First-principles data

Crystal & Space group & Case & Functional & Remark & Result \\
\hline
MeSO3H adsorbed on bare Cu(111) & - & intact molecule, surface coverage 1.14 nm^-2 & r2SCAN+rVV10 & - & adsorption-induced deformation energy of the surface 0.04 eV; adsorbate preparation energy 0.10 eV; interaction energy between the deformed adsorbate and the deformed surface -0.85 eV; nonlocal dispersion contribution to the adsorption energy -0.32 eV \\
pristine Ru(0001) & - & reaction RuCpEt(CO)2 → C9H9O2Ru* + H* (by C-H scission; RuCpEt(CO)2 = dicarbonyl(cyclopentadienyl)(ethyl)ruthenium) at a full inhibitor layer of bis(dimethylamino)dimethylsilane (bound by SiMe2(NMe2)2 → SiC6H17N2* + ½ H2; 1.9 per nm²), A = 1.57 nm² per cell & r2SCAN+rVV10 & an unconfirmed saddle; the inhibitors move aside, over an unknown barrier & q_Bader of the reacting Ru atom at the transition state 0.06 e; q_Bader of the reacting C atom at the transition state -0.27 e; q_Bader of the reacting H atom at the transition state -0.03 e \\
O-vacancy defect in a-In-Ga-Zn-O of metal composition In:Ga:Zn = 3:1:2 (atomic) & - & S5 (168-atom structural model) & HISS & a learned potential made the glass; not checked against measurements; the highest saddle's energy is only estimated & activation energy for long-range migration out of the deepest trap site, charge +2 1.30 eV \\
formation of SiHCl2 and HCl from SiHCl3 and a free H atom via gas-phase abstraction & - & - & ωB97M-V//ωB97X-D3(BJ) & - & enthalpy of reaction at 298 K 37.3 kJ mol⁻¹; reaction free energy ΔG at 100 °C and 1 bar 16.9 kJ mol⁻¹; reaction free energy ΔG at 200 °C and 1 bar 11.7 kJ mol⁻¹; reaction free energy ΔG at 300 °C and 1 bar 6.8 kJ mol⁻¹; reaction free energy ΔG at 400 °C and 1 bar 2.1 kJ mol⁻¹ \\
indium-doped 3C-SiC (F-43m) with [In_C] = 4.5×10²⁰ cm⁻³ (0.926% of that sublattice) & - & periodically doped with neutral impurities, r2SCAN cell parameters from before doping, excluding SOC & LAK on r2SCAN geometries & not checked against measurements & band velocity relative to the undoped band's (corrected for the array's band folding, valence band, at the level that one hole per dopant would reach) 0.96; spectral weight remaining in the unfolded VB where the Fermi level would lie for one hole per dopant 85 %; share of the band on In (valence band, at the level that one hole per dopant would reach) 0.3 %; share of the band on the replaced atom before doping (valence band, at the level that one hole per dopant would reach) 0.7 % \\
m-phase Hf0.5Zr0.5O2 (P21/c) containing indium at 6.25% and tantalum at 6.25% of all cations & - & fully relaxed, single Hf14Zr14In2Ta2O64 SQS & HSE06 on r2SCAN+rVV10 geometries & not checked against measurements & ΔE vs. Pca2_1 -59.0 meV per formula unit \\
ZrSi2 & #63 & C at the Si position (CSi), Wyckoff 4c site of Si, shortest interatomic distance 2.39 Å (to Si) & LAK + defect scattering theory & not checked against measurements & orientationally averaged specific residual resistivity (dilute limit) 6.48 μΩ cm per at.% \\
gas-phase dissociation Co(CO)2(NO)(OH2)⁻ (in loosely held pieces) → Co(CO)2(OH2)⁻ (as loosely held pieces) + NO & - & - & ωB97M-V//ωB97X-D3(BJ) & not checked against measurements; spin-contaminated; a ground state's spin is unsure & dissociation energy D_0 2.33 eV \\
gas-phase reaction Al(CH3CH(CH2)CH3)2(N(CH3)2) → Al(CH3CH(CH2)CH3)(N(CH3)2)(CH3) + CH3CHCH2 & - & - & PBE0-D3(BJ) & not checked against measurements & reaction enthalpy at 298 K 88.8 kJ mol⁻¹; reaction entropy at 298 K and 1 bar 194 J/(mol K) \\
cubic BN & - & F interstitial (F_i), defect charge of +1 & DFT-PBEsol & from a small supercell, whose images affect the defect strongly & on-site spring constant k_min of fluorine in the most compliant direction 5.1 eV/Å²; on-site IFC of F (intermediate axis) 20.7 eV/Å²; F self-force constant along the stiffest principal axis 71.3 eV/Å² \\
AlCl3 adsorbed on the hydroxylated bixbyite In2O3 (111) surface (3.4 bridging OH nm⁻²) & - & intact molecule, surface coverage 0.56 nm^-2 & rev-vdW-DF2//r2SCAN+rVV10 & not checked against measurements; at best metastable, as a reacted form is lower in r2SCAN+rVV10 & E_ad referenced to 0.5 Al2Cl6 -2.19 eV \\
gaseous SiMe2(OH) & - & name: hydroxodimethylsilicon & binary-encounter-Bethe (BEB) theory on Hartree-Fock orbitals with an ωB97M-V threshold & not checked against measurements & electron-impact ionisation rate coefficient for Maxwellian electrons at kT = 2 eV 5.5e-16 m³/s; electron-impact ionisation rate coefficient for Maxwellian electrons at kT = 3 eV 3e-15 m³/s; electron-impact ionisation rate coefficient for Maxwellian electrons at kT = 5 eV 1.6e-14 m³/s; electron-impact ionisation rate coefficient for Maxwellian electrons at kT = 10 eV 7.6e-14 m³/s \\
Al_i in amorphous Ta39Al14N47 & - & seeded in the largest open-volume sites and relaxed, site-averaged & DFT-r2SCAN & a learned potential made the glass & Bader charge of Al at its equilibrium site 2.45 e; volume enclosed by the zero-flux surfaces around Al at its equilibrium site 3.8 Å³; μ(Al) at the equilibrium site 0.0 μ_B; shortest interatomic distance from Al after relaxation 1.88 Å \\
glassy SiO2 & - & reaction Si-O + H2O → Si-OH + H-O of one molecule with one Si-O bond, product structure from scission of a representative 1.63 Å bond in a 142° Si–O–Si bridge, target Si originally bound to 4 O, departing O to 2 Si & r2SCAN+rVV10 & a learned potential made the glass & net Bader charge of the silicon atom under attack 3.26 e; QTAIM charge of the leaving O atom -1.49 e; QTAIM charge of the molecule's O atom -1.45 e; partial charge (Bader) on the transferred H 0.68 e \\
wurtzite AlN & P63mc & Ta on Al's site, charge +2, atom: Al with 4 N at 1.85 to 1.96 Å, 3.1 Å from the defect & DFT-r2SCAN & - & net Bader charge on Al in the ground state 2.40 e; change in Al Bader charge relative to the perfect crystal 0.00 e \\
In-Ga-Zn oxide (amorphous, 5:1:6 metal atomic ratio) & - & Zn atom (bonded to 4 O; 2.91 Å from the defect) at interstitial H (charge -1; as H on metal; nearest metals In at 2.1 Å, In at 2.2 Å, In at 2.2 Å, In at 2.9 Å and Zn at 2.9 Å) & DFT-r2SCAN & such values missed their lab check; a learned potential made the glass; usually not the lowest form at this charge & ⁶⁷Zn quadrupole coupling C_Q (eQV_zz/h) 13.6 MHz; asymmetry parameter of the nuclear quadrupole interaction 0.16 \\
protonolysis reaction BCl3(g) + CH3OH(g) → BCl2OCH3(g) + HCl(g) & - & - & ωB97M-V//ωB97X-D3(BJ) & this method missed its lab check on activation energies & enthalpic barrier at 298 K from infinitely separated reactants along the singlet reaction path 19.1 kJ mol⁻¹ \\
substrate-free ZrO2 film with a thickness of 8 cation layers, cut parallel to the (101) plane of the polar Pca21 crystal & - & polar direction c, O → 2 Cl exchanges at a density of 1 per 37 Å² per surface, face signs follow the as-cut polarization & r2SCAN on r2SCAN+rVV10 geometries & not checked against measurements & total energy of the corresponding bulk phase relative to the bulk m-phase (P21/c) 50.0 meV per cation \\
the gas-phase dissociation ZrCl2(OH)2⁺ → ZrCl2(OH) + OH⁺ & - & - & ωB97M-V//ωB97X-D3(BJ) & not checked against measurements & dissociation energy D_0 7.83 eV \\
cyclic C(CHCH2)CHCHCHCHCH adsorbed on the Mo(110) surface & - & - & rev-vdW-DF2 & - & shortest C–Mo bond length between adsorbate and surface 2.18 Å; longest intra-adsorbate C-C bond length 1.48 Å \\
In3AlAs4 & #215 & B at the In position (BIn), ordered alloy, at the chemical-potential limit that minimizes the defect formation energy, μ_B = -0.24 eV and μ_In = -0.72 eV referenced to the elements & r2SCAN+rVV10 with HSE06 band edges & not checked against measurements & defect formation energy ΔH_D,q (q = 0, E_F = E_V) 1.53 eV; midgap formation energy 1.53 eV \\
bare RuAl(110) & - & surface Ru atom (bonded to 6 Al and 4 Ru, and to C of the adsorbate; 0.1 Å above the adsorbate-free surface's top heavy atom; one of 2 alike) beside reacted HfCp(NMe2)3 (split into C11H22HfN3 (on Al and Ru) and H (on Ru)), coverage 1.00 per nm² & PBEsol ΔSCF on r2SCAN+rVV10 geometries & its lab check passed, but had no case like this; its calibration, in a metal, may not carry over; other products may be lower & Ru 3d5/2 binding energy (referenced to the Fermi level, calibrated to one measured line) 278.63 eV \\
gas-phase reaction GeMe3(OtBu) → GeMe3 + OtBu & - & - & ωB97M(2)//PBE0-D3(BJ) & not checked against measurements & bond dissociation enthalpy at 298 K 399.5 kJ mol⁻¹ \\
fluorinated α-phase Al2O3(0001) with 10.2 F per square nanometre & - & reaction Al(NH3)* + 3 F* → Al vacancy + AlF3(NH3)(g) at a top Al atom (originally bonded to 3 F and 3 O), rebuilt surface structure, A_cell = 1.37 nm² & HSE06-D3(BJ)//r2SCAN+rVV10 & not checked against measurements; a state may be metastable; the starting site has a lower form; the surface has many rebuilt forms, and lower ones may exist & desorption energy (E_des) of the etch product 4.97 eV \\
Cl on O's site in amorphous In-Ga-Zn oxide (In:Ga:Zn = 1:3:2) & - & mean over sites & HSE06 (relaxed in HSE06) & a learned potential made the glass; not checked against measurements; some of its traps are shallow in r2SCAN, and may ionise in a larger cell & (1+/1−) transition level below the conduction band -0.16 eV \\
4H-SiC & #186 & C self-interstitial (C_i), μ_tot(q = 0) = 2 μB, μ_tot(q = -1) = 1 μB, q = -1 in a metastable atomic configuration & DD-r2SCAN & the spin is unsure & (0/1−) acceptor level above the valence band 3.03 eV; (0/1−) acceptor level below the conduction band 0.48 eV \\
a regular Hf-O bond near the interface of HfO2/nitrided SiO2 on Si(001) & - & 1.1 Å into the amorphous SiO2 from interface 2, the first interface of SiO2 with HfO2, total charge 0, reaction: Hf-O + H2O → Hf-OH + H-O & DFT-HSE06 & one path at one site in one model; no saddle lies above both ends; not checked against measurements & saddle-point energy relative to the neutral site and H2O at infinite separation 2.02 eV \\
silicon dangling bond with two O back-bonds and one Si back-bond near the SiO2/Si(110) interface & - & 1.4 Å into the amorphous SiO2 from interface 1, total charge +1, reaction: Si-H → bare Si + H in a nearby bond & DFT-HSE06 & one path at one site in one model; this method missed its lab check & energy of the transition state relative to the neutral passivated site alone and a hole at the valence edge of Si 2.76 eV; energy of the final state relative to the neutral passivated site alone and a hole at the valence edge of Si 2.22 eV \\
formation of AlH(CH2)(CH3) and H2 from AlH(CH3)2 and a free H atom via gas-phase abstraction & - & - & transition-state theory with Eckart tunneling on r2SCAN-D4//ωB97X-D3(BJ) & - & log10 rate constant (cm3 molecule-1 s-1, 100 °C, high-P limit) -10.9; log10 rate constant (cm3 molecule-1 s-1, 200 °C, high-P limit) -10.8; log10 rate constant (cm3 molecule-1 s-1, 300 °C, high-P limit) -10.7; log10 rate constant (cm3 molecule-1 s-1, 400 °C, high-P limit) -10.6 \\
aqueous conversion of [Cd(C6H4N3)(H2O)5]⁺ (octahedral, singlet, ligand bound by 1 ring N) to [Cd(C6H4N3)(H2O)4]⁺ (trigonal bipyramidal, singlet, ligand bound by 1 ring N) & - & balanced by liquid water; ligand, in any protonation state: benzotriazole & PBE0-D3(BJ)/SMD//B3LYP-D4 with no outer waters & not checked against measurements & standard-state Gibbs free energy change (25 °C) 4.6 kJ mol⁻¹ \\
otherwise hydrogen-covered (110) surface of silicon & - & reaction AsH2* + H* → AsH* + H2(g) (elimination from an adsorbed fragment; the group's H leaves with the other site's H) at two bonded surface atoms (Si-AsH2 and Si-H), in-plane supercell area of 1.25 nm² & transition-state theory on rev-vdW-DF2//r2SCAN+rVV10 & not checked against measurements; a spin crossing wasn't calculated; its electronic state is in doubt & log_10 of the elementary rate constant k in s⁻¹ for passage over the barrier at T = 400 °C 0.1; log_10 of the elementary rate constant k in s⁻¹ for passage over the barrier at T = 600 °C 3.4; log_10 of the elementary rate constant k in s⁻¹ for passage over the barrier at T = 800 °C 5.4; log_10 of the elementary rate constant k in s⁻¹ for passage over the barrier at T = 1000 °C 6.8 \\
gaseous GaCl2(NHtBu) & - & name: (tert-butylamido)dichlorogallium & ωB97X-D3(BJ) & - & central atom–ligand distance d(Ga–Cl) 2.127 Å; Ga–N separation 1.793 Å; ∠Cl–Ga–Cl 117 °; smallest Cl–Ga–N valence angle 119 °; θ_max(Cl–Ga–N) 125 ° \\